Simulation summary

Compound & Symmetry & System & Theory & Remark & Result \\
\hline
tungstenite (tungsten disulfide) & P6$_{3}$/mmc & freestanding sheet, 1 layer & rev-vdW-DF2 & - & formation energy -0.90 eV/atom \\
SnInAg$_{2}$ & - & (010)-oriented film, about 10 Å thick (on the ordered crystal's own axes) & r2SCAN & - & density of states within about 0.2 eV of the Fermi level 0.363 states/eV per atom \\
Li (lithium) & Im-3m & neutral vacancy (VLi), 54-atom cell & WC & - & density of states within about 0.4 eV of the Fermi level 0.478 states/eV per atom \\
Au2In3Sb & R3m & Cd substituting for In (site 1 of 3), 1 in 12 & PBE & doubtful & density of states within about 0.4 eV of the Fermi level 0.324 states/eV per atom \\